Simulation summary

compound & symmetry & method & MFA Curie temperature from a fit to different magnetic orderings [K] \\
\hline
CoO8RbSe2 & P-3, no. 147 & r2SCAN+U fit to orders, mean field & 18 \\
CrI3 & C2/m & r2SCAN+rVV10 fit to orders, mean field & 104 \\